Simulation summary

formula, symmetry, case, method, result
monoclinic Cr2NiCuO8, "C2/m, #12", "(100) face, O-terminated, with O and Cr beneath", r2SCAN+U, outer atoms move out from slab middle (O) 0.06 Å
Zn2GeSiN4, P21, "(100) surface, ending in ZnGeN over N", r²SCAN, outer atoms move out from slab middle (Zn) 0.22 Å; outer atoms move out from slab middle (Ge) 0.21 Å; outer atoms move out from slab middle (N) -0.36 Å
Cs2GeCl6, Fm-3m, "(110) surface, ending in 2 Cl over Cs2GeCl2", r2SCAN+rVV10, outer atoms move out from slab middle (Cl) -0.04 Å
tetragonal Ga4Sb3As, "I-42m, #121", "(101) face, terminated by a half-occupied layer of Sb, with Ga beneath", r2SCAN+rVV10, outer atoms move out from slab middle (Sb) -0.13 Å
BaSrMgSbP, Cmc21, "(010) surface, ending in Ba over P", r2SCAN+rVV10, outer atoms move out from slab middle (Ba) -0.31 Å
orthorhombic NbPS, "Immm, #71", "(011) face, S-terminated, with P beneath", r²SCAN, outer atoms move out from slab middle (S) 0.11 Å
monoclinic GaLiCl4, "P2_1/c, #14", "(010) face, Li-terminated, with Cl beneath", r²SCAN, outer atoms move out from slab middle (Li) -0.60 Å
LuBiO4, C2/c, "(021) surface, ending in half a plane of O over half a plane of O and O", r²SCAN, outer atoms move out from slab middle (O) -1.00 Å